First-principles data

RPBE gives OsTe2 (space group Pa-3) an E_f of 0.0 eV per atom.